DFT results

At the r2SCAN level, a Ga atom (bonded to 4 O; to 5 O without the defect; 3.52 Å from the defect) at interstitial H (charge -1; as a hydroxyl; nearest metals In at 2.7 Å, In at 2.9 Å, Ga at 3.1 Å, Ga at 3.2 Å and In at 3.2 Å) in amorphous In-Ga-Zn-O (In:Ga:Zn = 1:2:1) (remark: such values missed their lab check; a learned potential made the glass; metals trap two of the electrons, and in HSE06 such forms are almost never as stable as charge +1; includes a lasting rearrangement of the glass) shows a ⁷¹Ga QCC (C_Q) of 10.8 MHz and an asymmetry ηQ of the quadrupole coupling tensor of 0.87. According to HSE06, a pair made of a tantalum dopant on a zirconium site and a silicon dopant on a zirconium site (Ta_{Zr}–Si_{Zr}) in monoclinic ZrO₂ in No. 14 (charge 0, spin 1/2, about C1 symmetry, nucleus: O with 1 Si at 1.69 Å and 2 Zr at 2.13 to 2.18 Å, 1.69 Å from the atom with the most spin) (remark: this charge is never the stable one) has a smallest-magnitude principal value of the ¹⁷O hyperfine tensor of -26.9 MHz, a principal component of A(¹⁷O) with the second-largest magnitude of -27.5 MHz, a largest-magnitude principal value of the ¹⁷O hyperfine tensor of -52.8 MHz and a core spin-polarisation contribution to A_iso(¹⁷O) of 6.24 MHz. According to rev-vdW-DF2, the band of the antisymmetric Mo-C stretch of CH2 bonded to three Mo (one mode per cell) at the reacting site after the step Me* → CH2* + H* (earlier: Me is adsorbed alone) on Mo(110) with no preadsorbed species (cell covering 1.1 square nanometres) (remark: such values missed their lab check in r2SCAN+rVV10; the product may have lower forms) has a harmonic normal-mode frequency of 365 cm-1. At the TASK level, oxygen vacancy (V_O) in the vicinity of the GeO₂/Ge(110) interface (5.2 Å deep in the a-GeO₂ layer measured from interface 1, bonded to 2 Ge) (remark: one site in one model; the same calculation in HSE06 missed its lab check) shows a spacing of the (q/q−1) and (q+1/q) charge transition levels, U_eff = ε(q/q−1) − ε(q+1/q), at q = +1 of -1.25 eV. At the HSE06 level, a pair made of interstitial nitrogen and substitutional bismuth (Nᵢ–Bi_{Si}) in Si (charge +1, spin 1/2, about Cs symmetry, nucleus: Si with 4 Si at 2.36 Å, 9.56 Å from the atom with the most spin) (remark: sensitive to the k-mesh) shows a net unpaired spin inside the atomic Voronoi polyhedron of 0.019 electrons, a PAW-sphere s spin population of the atom of 0.002 electrons, a net p-electron spin within the atom's projector augmented-wave sphere of 0.005 electrons and a Nd↑ − Nd↓ in the atom's PAW sphere of 0.001 electrons. According to r²SCAN+rVV10 + harmonic transition-state theory on rescaled rev-vdW-DF2 geometries and vibrations, S diffusion away from the bulk at the Si-terminated ZrSi₂(021) surface (c < a < b, 1.6 S nm⁻², lowest-energy site ≤ 2.58 Å deep to lowest-energy surface site) (remark: not checked against measurements; metastable, as a structure with a displaced host atom lies over 1 eV lower) has a log₁₀(k/s⁻¹) at 200 °C of 9.4, a log₁₀(k/s⁻¹) at 300 °C of 10.0 and a log₁₀(k/s⁻¹) at 400 °C of 10.5. According to HSE06, Mg on Si's site next to interstitial Cu in alpha-quartz SiO2 in P3221 (charge +2, spin 3/2, about C1 symmetry, nucleus: Cu with 3 O at 1.85 to 1.94 Å, part of the defect, 3.95 Å from the atom with the most spin) (remark: transition-metal guests' couplings missed their lab check; much of the isotropic part may be the PAW potential's error; the orbital term is left out, and may be large) has a principal value of A(⁶³Cu) closest to zero of -6.51 MHz, a ⁶³Cu principal hyperfine coupling constant (intermediate in magnitude) of 84.0 MHz, a largest-magnitude principal ⁶³Cu HFCC of -241 MHz and a ⁶³Cu Fermi contact term due to core polarisation of -76.7 MHz. According to ωB97M-V//r²SCAN+rVV10, N2O adsorbed on amorphous HfO2 with 6.7 F per nm² (coverage 0.84 per nm², intact) (remark: not checked against measurements; one small patch, and a learned potential made the glass; the surface is metastable, as it has a lower form) has an adsorbate binding energy Eb (more negative = stronger binding) of -0.64 eV. At the PBEsol level, a 2-atom Sb cluster on bare InP(110) (lowest form found, unreacted with the surface) (remark: the same calculation in r2SCAN+rVV10 missed its lab check) shows a cluster binding energy per atom vs. separated adatoms on the surface (positive = bound) of 0.41 eV, a single-atom removal energy, referenced to an isolated adatom on the surface of 0.83 eV and a per-atom atomisation energy of the adsorbed cluster into gas-phase atoms, leaving the clean slab of 2.66 eV. At the HSE06 level, C on N's site next to Sc on Al's site in wurtzite AlN in P63mc (in its lowest form at each charge) (remark: the pair may not be bound; not checked against measurements) shows a (0/-1) charge transition level above the VBM at -1.5% hydrostatic volume change of 2.175 eV, a (0/-1) charge transition level above the VBM at +1.5% hydrostatic volume change of 2.147 eV, a defect level E(0/-1) − Ev, (001) biaxial strain of -2% of 2.354 eV, a defect level E(0/-1) − Ev, (001) biaxial strain of +2% of 1.963 eV, a defect level E(0/-1) − Ev in the most stable orientation, uniaxially stressed along [100] to -1% strain of 2.199 eV and a defect level E(0/-1) − Ev in the most stable orientation, uniaxially stressed along [100] to +1% strain of 2.123 eV. According to HSE06 on r²SCAN geometries, an O atom (bonded to 3 Ga; 3.80 Å from the defect) at interstitial H (charge -1; as a hydroxyl; nearest metals Ga at 2.4 Å, Ga at 2.6 Å, Ga at 2.9 Å, Zn at 3.0 Å and Ga at 3.1 Å) in Ga-Zn-O in the amorphous phase (Ga:Zn at. ratio 2:1) (remark: such values missed their lab check; a learned potential made the glass; metals trap two of the electrons) has a nuclear quadrupole coupling constant C_Q of ¹⁷O of 6.06 MHz. At the r2SCAN level, an O atom (bonded to 1 In, 1 Ga and 2 Zn at 1.82 to 2.14 Å) in amorphous In-Ga-Zn-O (In:Ga:Zn = 2:1:3) (defect-free quenched configuration #5) (remark: such values missed their lab check; a learned potential made the glass) shows a nuclear quadrupole coupling constant C_Q of ¹⁷O of -1.85 MHz and an asymmetry ηQ of the quadrupole coupling tensor of 0.89.